First-principles data

Q: What does optB88-vdW//rev-vdW-DF2 give for HfCl3 [P63/mcm] (remark: not checked against measurements; has imaginary modes; open d shells are described poorly without a U)?
A: The ΔfH at T = 298 K, harmonic, referenced to Hf(s) + Cl2(g) at p(Cl2) = 1 bar is -1.911 eV atom⁻¹.

Q: What does HSE06 give for a Zn-on-Ga antisite defect adjacent to a Si atom occupying a Ga lattice site in indium gallium zinc oxide (InGaZnO4) [P2/m, No. 10] (Ga and Zn ordered in rows, charge +1, spin 1/2, about C1 symmetry, nucleus: Si with 4 O at 1.64 to 1.68 Å, part of the defect, 5.18 Å from the atom with the most spin) (remark: the isotropic part lacks core polarization)?
A: The Fermi-contact hyperfine coupling a for silicon-29 is 0.08 MHz and the anisotropic HF interaction constant b for ²⁹Si (defined by A∥ = a + 2b) is -0.09 MHz.

Task: estimate the PBE0-D3(BJ)//ωB97X-D3(BJ) result for the abstraction reaction SiH2Cl2 + CH3 → SiH2Cl + CH3Cl in the gas phase.
Answer: enthalpy of reaction at 298 K 102.4 kJ mol⁻¹

Task: estimate the LC-ωPBE-D3(BJ)/SMD//B3LYP-D4 result for Ti–O bond cleavage in Ti(OH)3-OTi(OH)3 (TiO2 cluster model) by HF2⁻ and NH4⁺ in aqueous solution (3 further explicit waters, etchant at 1 mol/L, its parts already together, a path on which the metal first binds the new group) (remark: this method missed its lab check; the change with temperature is unreliable; the metal has fewer neighbors than in many solids, so may react far more easily than its film; the metal may hold too few waters; ωB97M-V's barriers on metals are below measured ones; forms with a further bridge, which can be much lower, were left out).
Answer: log₁₀(k_TST/s⁻¹) per bond (80 °C, [preassociated etchant] = 1 M) 4.7

Q: What does ωB97M-V/SMD//B3LYP-D4 give for the wet-etch reaction in which OH⁻(aq) splits the Si-Cl bond at a residual Cl site of SiO2 represented by the cluster Si(OSiH3)2(OH)-Cl (3 further explicit waters, etchant at 1 mol/L, direct path with no adduct) (remark: this method missed its lab check)?
A: The in vacuo electronic energy contribution to the free energy of activation at 25 °C is 64.5 kJ mol⁻¹, the continuum solvation contribution to ΔG‡ at 25 °C is -28.9 kJ mol⁻¹, the zero-point correction to the Gibbs free energy barrier at 25 °C is 2.8 kJ mol⁻¹, the thermal enthalpy term in the activation free energy at 25 °C is -4.8 kJ mol⁻¹ and the entropic contribution (−TΔS‡) to the Gibbs free energy of activation at 25 °C is 12.3 kJ mol⁻¹.

Task: estimate the r2SCAN+rVV10 result for centrosymmetric orthorhombic (Pbcn) Hf0.5Zr0.5O2 with Si dopants on 12.5% of the metal sites (stress-free, one quasi-random Hf14Zr14Si4O64 cell).
Answer: mean Bader net atomic charge on silicon 3.32 e, mean Bader net atomic charge on hafnium 2.72 e, mean Bader net atomic charge on zirconium 2.69 e and mean Bader net atomic charge on oxygen -1.39 e

Task: estimate the transition-state theory on r2SCAN+rVV10 result for one HCl molecule in organosilicate glass (SiCOH) with 25% of its bridges as Si-CH2-Si (Si32C16O48H32 model) (at one cell's bottleneck, in a ring of 9 Si, 3 C and 6 O atoms, centred 2.11 Å from the nearest atom of the undisturbed glass, closest contact H to O 1.87 Å) (remark: not checked against measurements; the glass is a bond-switching model; may hold only below about 10^4 Pa; the top is approximate, as no saddle converged; uncertain by an order of magnitude or more; a real film may be far more permeable).
Answer: decadic logarithm of the gas permeability coefficient in mol·m⁻¹·s⁻¹·Pa⁻¹ for that cell at infinite dilution and 25 °C -26.5

Q: What does r2SCAN give for O at a vacancy trap on the Si sublattice of palladium silicide (Pd2Si) [P-62m, No. 189] (the lowest of the inequivalent Si sites) (remark: not checked against measurements)?
A: The log10 of the vacancy concentration per host atom required to trap 50% of the O at 100 °C is -8.7, the log10 of the vacancy concentration per host atom required to trap 50% of the O at 400 °C is -5.0 and the log10 of the vacancy concentration per host atom required to trap 50% of the O at 800 °C is -3.2.

Q: What does HSE06-D3(BJ)//r2SCAN+rVV10 give for the etch step (*C)3Si(OH) + HCl(g) → (*C)3SiCl + H2O(g) (HCl replacing OH) on OH-covered 4H-SiC(0001) (one OH on each outermost Si) (0.98 nm² cell) (remark: on the hexagonally stacked one of this polytype's two terraces)?
A: The theoretical thin-slab bandgap (before the etch step, surface states included) is 3.38 eV, the position of the slab's highest filled level prior to reaction, with the vacuum level set to zero is -6.29 eV, the position of the slab's lowest empty level prior to reaction, with the vacuum level set to zero is -2.91 eV, the theoretical band gap Eg of the thin slab after reaction (surface states included, any gas-phase product removed) is 3.37 eV, the vacuum-aligned highest occupied level of the product slab, free of gaseous products is -6.46 eV and the bottom of the slab's unoccupied states relative to vacuum at the end of the step, with any evolved gas removed is -3.09 eV.

Q: What does rev-vdW-DF2//r2SCAN+rVV10 give for butylphosphonic acid adsorbed on clean Cu(111) surface (1.48 nm² cell) (remark: this method missed its lab check on desorption)?
A: The molecular adsorption energy (negative if bound) is -1.03 eV.

Task: estimate the r2SCAN+rVV10 result for Pt(MeCp)Me3 adsorbed on hydroxylated anatase TiO2(001), with 4.7 terminal OH per nm² (coverage 0.78 per nm², intact) (remark: the real surface's reconstruction is left out).
Answer: q_ads (Bader, net) 0.06 e and vacuum energy level shift on adsorption -0.52 eV

Task: estimate the ωB97M-V/SMD//B3LYP-D4 result for the second intermediate in the aqueous cleavage of the Si-O bond of Si(OH)2-O in the ring Si(OH)2O(Si(OH)2O)3 (a cluster model of SiO2) by HF with H3O⁺ (3 further explicit waters, etchant at 1 mol/L, its parts already together, associative path; at this point: adduct).
Answer: Si-O Wiberg bond order (bond to the leaving group) 0.54, intrinsic atomic orbital partial charge on the central silicon atom 1.94 e, leaving O atom charge (IAO) -1.03 e and Wiberg bond order (WBO) of the new silicon–fluorine bond 0.49

Q: What does r2SCAN+rVV10 give for the reaction Hf(MeCp)2Me(OMe) → Hf(MeCp)2(OMe)* + Me* (Hf(MeCp)2Me(OMe) = methoxo(methyl)bis(methylcyclopentadienyl)hafnium) at a full inhibitor layer of ethanol (bound by EtOH → C2H5O* + ½ H2; 6.7 per nm²), less one molecule per cell, on clean W(110) surface (1.48 nm² cell) (remark: not checked against measurements; a product has no bond to the surface, and might desorb; the reference layer relaxed to a lower form)?
A: The adsorbed-product state energy with respect to the isolated reactants is 0.01 eV.

Task: estimate the LAK on r2SCAN geometries result for a Ga atom (bonded to 4 O; 2.65 Å from the defect) at interstitial H (charge -1; as H on metal; nearest metals In at 1.8 Å, Ga at 2.6 Å, Zn at 2.7 Å, Zn at 2.7 Å and In at 2.7 Å) in amorphous indium gallium zinc oxide with an atomic ratio of In:Ga:Zn = 2:1:1 (remark: such values missed their lab check; a learned potential made the glass; usually not the lowest form at this charge; includes a lasting rearrangement of the glass; the sign means little, as η is near 1).
Answer: ⁷¹Ga QCC (C_Q) -12.5 MHz

Q: What does r2SCAN give for a Zn atom (bonded to 4 O; 2.70 Å from the defect) at interstitial H (charge -1; as a hydroxyl; nearest metals Ga at 2.7 Å, Zn at 2.7 Å, In at 2.9 Å, In at 2.9 Å and In at 3.1 Å) in amorphous indium gallium zinc oxide with an atomic ratio of In:Ga:Zn = 2:2:1 (remark: such values missed their lab check; a learned potential made the glass; metals trap two of the electrons, and in HSE06 such forms are almost never as stable as charge +1)?
A: The C_Q (e²qQ/h) of ⁶⁷Zn is 15.8 MHz and the asymmetry parameter of the nuclear quadrupole interaction is 0.37.

Q: What does rev-vdW-DF2//r2SCAN+rVV10 give for the reaction O-Hf(C5H5)(NMe2)2* + O3 → O-Hf(NMe2)2(C5H5O3)* (oxidant's insertion; following O-H* + HfCp(NMe2)3 → O-Hf(C5H5)(NMe2)2* + HNMe2; the grafted Hf is bonded to one O of the surface) on hydroxylated α-cristobalite SiO2(101) with 4.9 single silanols per nm² (1.63 nm² cell) (remark: not checked against measurements)?
A: The reaction energy ΔE, separated reactants → product is -0.65 eV and the product energy referenced to the separated reactants, at the energetically preferred site found is -0.83 eV.

Q: What does r2SCAN+rVV10 give for the reaction Ru(dmbd)(CO)3 → Ru(dmbd)(CO)2* + CO* (dissociative adsorption; dmbd = 2,3-dimethylbutadiene) on bare Pt(111) (1.07 nm² cell) (remark: its electronic state is in doubt)?
A: The ZPE contribution to the surface reaction barrier Ea, referenced to the adsorbed reactant is -0.02 eV, the ZPE correction to the transition state energy, referenced to the separated reactants is -0.03 eV, the zero-point correction to E_ads before reaction is -0.02 eV and the ΔZPE of reaction (separated reactants → product) is -0.03 eV.

Task: estimate the r2SCAN+rVV10 with HSE06 band edges result for an Y atom occupying an In lattice site in zinc-blende InP [F-43m, No. 216].
Answer: only thermodynamically stable charge state 0.00 e

Q: What does HSE06 give for a Mg atom occupying a Si lattice site in beta-Si3N4 [P6_3/m, No. 176] (net spin 2 μB at charge 0 and 1 μB at charge -1) (remark: from an extrapolated curve; such barriers missed their lab check, and real ones can be far lower)?
A: The classical hole trapping barrier from configuration-coordinate potential energy curves, defect charge -1 before capture is 0.00 eV and the non-radiative hole-capture barrier by Marcus theory, starting from charge state -1 is 0.01 eV.

Q: What does PBEsol give for yttrium osmium boride (YOsB4) [Pbam, No. 55] (r2SCAN structure, axes c < a < b)?
A: The ballistic-limit conductance per cross-sectional area, current crossing the (001) plane is 0.233 ×10¹⁵ S/m², the ballistic-limit conductance per cross-sectional area, current crossing the (100) plane is 0.292 ×10¹⁵ S/m², the ballistic-limit conductance per cross-sectional area, current crossing the (010) plane is 0.286 ×10¹⁵ S/m², the ballistic-limit conductance per cross-sectional area, current crossing the (110) plane is 0.289 ×10¹⁵ S/m², the ballistic-limit conductance per cross-sectional area, current crossing the (101) plane is 0.261 ×10¹⁵ S/m² and the ballistic-limit conductance per cross-sectional area, current crossing the (011) plane is 0.244 ×10¹⁵ S/m².

Q: What does ωB97M-V//ωB97X-D3(BJ) give for the gas-phase dissociation MoPhF5⁻ → MoF5 + Ph⁻ (remark: not checked against measurements)?
A: The dissociation energy D_0 is 4.17 eV.

Q: What does HSE06 give for near-interfacial H_i defect in an a-Hf0.5Zr0.5O2/a-SiO2 stack (4.5 Å into the amorphous Hf0.5Zr0.5O2 from interface 1, bonded to 1 O at charge +2, bonded to 1 Hf + 1 Zr at charge -2) (remark: one site in one model; its depth differs with its charge; this method missed its lab check; includes rebonding)?
A: The configuration-coordinate difference ΔQ between the +1 and -1 charge states is 7.8 amu^½ Å.

Q: What does transition-state theory on HSE06-D3(BJ)//r2SCAN+rVV10 with a ωB97M-V cluster correction give for the etch step (*Si)GeF3 + HCl(g) → *SiH + GeClF3(g) (HCl breaking the last Ge-Si back bond) on H-covered Si(111) with one adatom bound to each topmost Si (1.15 nm² cell) (remark: r2SCAN+rVV10 missed its lab check on barriers; a lower path may exist)?
A: The base-10 logarithm of the reaction rate in s⁻¹ per unoccupied site, starting from the gaseous reactant at 1 Torr and 25 °C is -32.0, the base-10 logarithm of the reaction rate in s⁻¹ per unoccupied site, starting from the gaseous reactant at 1 Torr and 250 °C is -17.2, the base-10 logarithm of the reaction rate in s⁻¹ per unoccupied site, starting from the gaseous reactant at 1 Torr and 600 °C is -9.1, the log10 of the forward rate constant (s⁻¹) at 25 °C, starting from the adsorbed reactant is -26.6 and the log10 of the forward rate constant (s⁻¹) at 250 °C, starting from the adsorbed reactant is -10.2.

Q: What does r2SCAN ΔSCF on HSE06 geometries give for an Al atom (bonded to 5 O at 1.76 to 2.00 Å; 5.4 Å into the amorphous Al2O3 from the interface) in a stack of Al2O3 layer on the (110) surface of In0.5Ga0.5As (remark: atoms' shifts narrowly missed their lab check; one small model of the interface; the alloy is an ordered stand-in; the frozen core made Al's shifts 12% off in test molecules)?
A: The EB − ⟨EB⟩ for Al 2p (average taken inside the amorphous Al2O3) is -0.19 eV.